Computed values

trigonal AgAl6Cu2Ni [P3m1], manganese atom occupying a nickel lattice site, 1 of 4 replaced by MACE-MPA-0 (machine-learned potential) -> ΔE_sub 1.00 eV